Computed values

[LDA] Ta2W4C3N3 in P3m1: density of states within about 0.4 eV of the Fermi level = 0.250 states/eV per atom
[GGA-PBEsol] Ga4Al2N5Sb in Cm (remark: doubtful): density of states within about 0.4 eV of the Fermi level = 0.173 states/eV per atom
[GGA-PBEsol] Sn3CGe2 in P-4m2, +1.5% axial strain in the [001] direction: density of states within about 0.4 eV of the Fermi level = 0.177 states/eV per atom, energy relative to the unstrained cell = 0.992 meV/atom, uniaxial stress, positive in tension = 1.045 GPa
[optB88-vdW] Nb2ZrTaW4Si4 in Amm2: density of states within about 0.4 eV of the Fermi level = 0.729 states/eV per atom
[PBEsol+SOC] Co3Si in Pm-3m, AFM, alternating (111) planes: density of states within about 0.4 eV of the Fermi level = 1.548 states/eV per atom, largest spin moment on one atom = 0.000 μB, energy relative to the ferromagnetic start = 4.03 meV per Co atom
[WC] Mn2RuSn in F-43m, moments aligned ↑↑↓↓: density of states within about 0.4 eV of the Fermi level = 1.112 states/eV per atom, largest spin moment on one atom = 3.308 μB, energy relative to the parallel start = -48.95 meV per Mn atom
[r²SCAN+SOC] Zr2WHf2C5 in R-3m: density of states within about 0.4 eV of the Fermi level = 0.199 states/eV per atom
[GGA-PBEsol] Ta5NbS8 in Pm, P = 4.5 GPa: density of states within about 0.4 eV of the Fermi level = 0.354 states/eV per atom